orthorhombic Nb2CN in Cmmm (ordered, space group Cmmm) was studied in DFT-PBEsol, where its D_calc equals 8.170 g/cm3, its mean nearest-neighbour distance equals 2.178 Å, its lattice parameter along the a axis equals 4.409 Å, its b equals 13.28 Å and its c-axis lattice parameter equals 4.413 Å.
orthorhombic TaNiSi2 in Pmn21 was studied in rSCAN, where its calculated energy gap equals 0.00 eV.
Within DFT-PBE, monoclinic Ni4Cd2Si7 in C2/m is found to have a largest atomic spin magnetic moment of 0.000 Bohr magnetons.
trigonal ZrSi4C3Ge2 in P3m1 was studied in GFN1-xTB (tight binding), where its average volume per atom equals 15.7 A^3/atom.
monoclinic NaLaAl2As2 in Pm was studied in DFT-PBE, where its D_calc equals 4.087 g/cm3, its mean nearest-neighbour distance equals 2.707 Å, its lattice parameter along the a axis equals 5.795 Å, its b equals 4.173 Å, its c-axis lattice parameter equals 6.193 Å and its conventional unit cell angle β equals 97.16 deg.
trigonal HfRu2N3 in P-3m1 was studied in TPSS, where its density of states within about 0.2 eV of the Fermi energy equals 0.631 states/eV per atom.
Within HSE06@PBE, hexagonal ZnS (zinc monosulfide) in P63mc (lattice parameters set to ZnSe values) is found to have a calculated smallest direct gap of 2.442 eV. Experimentally, unstrained ZnS (zinc blende, F-43m) has a band gap of 3.68 eV (direct, bulk).
Within DFT-PBE, rhombohedral Zn2SnSiO6 in R3 ((0001) plane strained biaxially by +3%) is found to have an average volume per atom of 11.2 A^3/atom.
Within PET-OMat-S (machine-learned potential), Ge3Si3N8 in P-6 (+3% uniaxial strain along [1-100]) is found to have an average volume per atom of 11.8 A^3/atom.
A 2D slab of ordered W0.5Mo0.5S2 was studied in DFT-HSE06 (remark: doubtful: the k-points may have missed a band edge, or a crossing of bands), where its calculated energy gap equals 0.34 eV.
Within DFT-r2SCAN, monoclinic ordered In0.5Ga0.5As in Pm (remark: doubtful: it includes the strain energy of another functional's geometry) is found to have an E_form of -0.39 eV per atom.
Within PBE0, rhombohedral LaAlO3 in R-3c (+2.25% uniaxial strain along [11-20]) is found to have a calculated smallest direct gap of 5.938 eV. When unstrained LaAlO3 (perovskite, R-3c) is measured, the band gap is 5.6 eV.
trigonal Se in P3121 was studied in LAK, where its electron effective mass m* equals 0.25 m_0.
orthorhombic InGaPSb in Pmm2 was studied in DFT-PBEsol, where its GH equals 30.18 GPa and its VRH-averaged elastic modulus E equals 77.10 GPa.
tetragonal Fe2Co3Ni3 in P4mm ((001) plane strained biaxially by -1.5%) was studied in DFT-PBEsol, where its average volume per atom equals 10.5 A^3/atom.
monoclinic K2Na3Ag3Se4 in Cm was studied in DFT-PBE (remark: doubtful), where its mh* (harmonic average over directions) equals 0.851 m_0.